{"formula": "ScGa3O3", "sg": "C2/m", "xc": "r²SCAN", "magnetic moment [μ_B/atom]": 0.00}